First-principles data

In3PAsSb in P3m1 by DFT-PBEsol -> modulus of rigidity (Hill average) 23.28 GPa, aggregate Young's modulus Y (VRH) 60.86 GPa, C11 86.70 GPa, C12 38.79 GPa, C13 30.95 GPa, C33 99.08 GPa
Ga6Se5S in P3m1, uniaxial strain ε = +1.6% along [1-100] by rVV10 -> lowest zone-center optical phonon frequency (negative if imaginary) 15.96 cm-1
WV4C4 in I4/m by DFT-HSE06 (remark: without LO-TO splitting) -> highest optical phonon frequency at Γ 755 cm-1
SnCdSe2 in P4/mmm, lattice fixed to that of PbSnSe2 by DFT-PBEsol (remark: without LO-TO splitting) -> highest optical phonon frequency at Γ 92 cm-1